the fcc Cu(111) surface (thickness t = 8.4 Å) was studied in PW91, where its density of states within about 0.2 eV of the Fermi level equals 0.343 states/eV per atom. Within DFT-PBE, PdNi5 (C2/m) is found to have a density of states within about 0.2 eV of the Fermi level of 1.624 states/eV per atom, a spin polarisation near the Fermi level of -80.26 % and a largest spin moment on one atom of 0.684 μB. bcc W was studied in DFT-PBEsol, where its density of states within about 0.2 eV of the Fermi level equals 0.449 states/eV per atom and its mean Fermi velocity equals 8.232 10⁵ m/s. Within DFT-PBE, the RhIrO4(100) surface (Cmmm, orthorhombic) (thickness t = 12.8 Å) is found to have a density of states within about 0.2 eV of the Fermi level of 0.712 states/eV per atom. the ScAg2(001) surface (I4/mmm, tetragonal) (thickness t = 17.9 Å) was studied in DFT-PBE, where its density of states within about 0.2 eV of the Fermi level equals 0.667 states/eV per atom. Within DFT (LDA), CoNiSi4 (R-3m, rhombohedral) is found to have a density of states within about 0.2 eV of the Fermi level of 0.173 states/eV per atom. the Co2NiSi6(100) surface (I4/mmm, tetragonal) (thickness t = 3.8 Å) was studied in DFT-PBEsol, where its density of states within about 0.2 eV of the Fermi level equals 0.496 states/eV per atom. Within DFT-PBE, the HfSi2(100) surface (Fddd, orthorhombic) (thickness t = 6.3 Å) is found to have a density of states within about 0.2 eV of the Fermi level of 0.561 states/eV per atom. the Cu2Al3(001) surface (Immm, orthorhombic) (thickness t = 13.9 Å) was studied in DFT-PBEsol, where its density of states within about 0.2 eV of the Fermi level equals 0.326 states/eV per atom. Within optB86b-vdW, the CoCuAl3(11-20) surface (P3m1, trigonal) (thickness t = 4.0 Å) is found to have a density of states within about 0.2 eV of the Fermi level of 0.791 states/eV per atom. Within DFT (LDA), an ultrathin sheet of TaMoAs2I2 (Cm, monoclinic) (1-layer-thick film) (remark: doubtful) is found to have a density of states within about 0.2 eV of the Fermi level of 0.399 states/eV per atom. Within DFT-PBE, the V2CN(110) surface (P4/mmm, tetragonal) (thickness t = 6.2 Å) is found to have a density of states within about 0.2 eV of the Fermi level of 0.898 states/eV per atom. Within DFT (LDA), TiCo2Al (P4/mmm, tetragonal) is found to have a density of states within about 0.2 eV of the Fermi level of 0.690 states/eV per atom and a mean Fermi velocity of 2.827 10⁵ m/s. Within PBEsol+SOC, the ε-Ag3Sn(001) surface (thickness t = 10.5 Å) is found to have a density of states within about 0.2 eV of the Fermi level of 0.306 states/eV per atom. Within DFT-PBEsol, the (11-20) surface of S (Pm-3m) (12.5 Å film) is found to have a density of states within about 0.2 eV of the Fermi level of 0.469 states/eV per atom. Within DFT (LDA), 1T-TiTe2 (P-3m1, trigonal) is found to have a density of states within about 0.2 eV of the Fermi level of 0.486 states/eV per atom and a mean Fermi velocity of 4.528 10⁵ m/s.